Simulation summary

At the r2SCAN+rVV10 level, zirconium adatom on free-standing single-layer 1T-ZrS2 (remark: such values missed their lab check) shows a transition level above valence band (+2/+1) of 0.68 eV, a transition level below conduction band (+2/+1) of 0.86 eV, a transition level relative to the vacuum level (+2/+1) of -6.12 eV, a transition level above valence band (+1/0) of 1.10 eV, a transition level below conduction band (+1/0) of 0.44 eV and a transition level relative to the vacuum level (+1/0) of -5.70 eV.